{"formula": "orthorhombic Y4BeS2", "sg": "No. 63", "xc": "r2SCAN", "E_form [eV per atom]": -1.29}
{"formula": "cubic Cu6InO8(111) slab", "sg": "No. 225", "xc": "r2SCAN", "hydrogen adsorption energy calculated with the r²SCAN functional [eV]": -1.47, "CH3 adsorption energy (r2SCAN) [eV]": -0.19, "E_ads(H) − E_ads(CH3) (r²SCAN) [eV]": -1.28}
{"formula": "orthorhombic Mg2GaPN4", "sg": "No. 31", "xc": "r2SCAN+rVV10", "vertical energy gap from the conduction band edge to the next band up [eV]": 1.54, "minimum splitting between the top two valence bands near the VBM [eV]": 0.41, "smallest principal effective mass of holes [m0]": 0.71, "hole effective mass in the heaviest direction [m0]": 11.7, "depth of the highest opposite-spin valence state below the valence band maximum [eV]": 0.00, "vertical energy spacing from the valence band edge to the next band below [eV]": 0.55}
{"formula": "monoclinic Pb3O2Br2(010) slab", "sg": "No. 12", "xc": "r2SCAN", "r2SCAN E_ads(NH3, molecular) [eV]": -0.69}
{"formula": "tetragonal La2BiTe", "sg": "No. 141", "xc": "r2SCAN", "cell volume per atom [Å³ per atom]": 35.6}
{"formula": "triclinic Ag2CdGeTeSe3", "sg": "No. 1", "xc": "r2SCAN+rVV10", "bulk modulus B [GPa]": 27}
{"formula": "rhombohedral GdCuO3", "sg": "No. 167", "xc": "r2SCAN+U", "bulk modulus B [GPa]": 186}
{"formula": "rhombohedral Bi2Sn3Se6", "sg": "No. 166", "expt.": "Bi2Sn3Se6 (cubic, Fm-3m): density = 6.5578 g/cm³ (calculated from X-ray cell)", "xc": "r2SCAN", "ρ [g/cm^3]": 6.57, "energy relative to competing phases [meV atom⁻¹]": 24, "cohesive energy [eV per atom]": 3.09}
{"formula": "RbIn", "sg": "R-3m", "case": "(0001) surface", "xc": "r2SCAN+rVV10", "work function [eV]": 1.78}
{"formula": "tetragonal Al2SiTe", "sg": "No. 122", "xc": "HSE06", "computed direct band gap [eV]": 1.58, "computed fundamental gap including spin–orbit effects [eV]": 1.45}
{"formula": "rhombohedral AlVO3", "sg": "No. 148", "xc": "HSE06", "remark": "without LO-TO splitting", "highest-frequency Γ mode without LO–TO splitting [cm-1]": 745}
{"formula": "Ca8Bi5As", "sg": "I-4", "xc": "r2SCAN+rVV10", "remark": "with most of the surface rearranged", "elongation ratio of the Wulff shape": 1, "Wulff shape flatness": 1, "largest {hkl} Wulff area fraction [%]": 21, "area-averaged γ of the equilibrium crystal shape (ECS) [J/m2]": 0.70, "energy of formation of a 5 nm nanocrystal [eV per atom]": -0.911, "sphericity of the Wulff shape": 0.97}